Compound, System, Functional, Remark, Result
nickel thermal ALD on the Ni(111) surface by alternating NiCl₂ and (CH₃)₃CNH₂ pulses, "doses: 10 Pa for 2 s then 100 Pa for 10 s, with 5 s purges", a mean-field microkinetic model on rev-vdW-DF2 (worse than guessing on published processes), "this model missed its lab check; growth may be false or begin too cold, as the functionals may put it too far downhill; no growth of Ni, with solid NiCl2 favoured; growth may be false, as a reactant would probably just condense", net Ni deposition per ALD cycle at 200 °C 0.00 atoms/nm²
thermal ALD of NiSi on Ni/Si-terminated NiSi(010) (axis lengths b < a < c) by sequential exposure to Ni(tmeda)Cl₂ and SiH₂Cl₂, "doses: 10 Pa for 2 s then 100 Pa for 10 s, with 5 s purges, tmeda: tetramethylethylenediamine", a mean-field microkinetic model on rev-vdW-DF2 (worse than guessing on published processes), "this model missed its lab check; growth from the precursor alone may be false; the model has no sink for the precursor's carbon, so any that stays limits growth; some by-products' volatility is assumed; saturation is unsure, as dense layers rebuild the surface; self-limited growth, off the film's composition; the amount may depend on the film's assumed reach", net Ni deposition per ALD cycle at 300 °C 15 atoms/nm²; net Si deposition per ALD cycle at 300 °C 27 atoms/nm²; net Ni deposition per ALD cycle at 400 °C 26 atoms/nm²; net Si deposition per ALD cycle at 400 °C 52 atoms/nm²